Computed values

Compound & System & Functional & Remark & Ead (negative values indicate attraction to the surface) [eV] \\
\hline
imidazole adsorbed on amorphous SiO2 with 4.1 OH per nm² & coverage 0.69 per nm², intact & r2SCAN+rVV10 & this method missed its lab check; one small patch, and a learned potential made the glass; the surface is metastable, as it has a lower form & -1.29 \\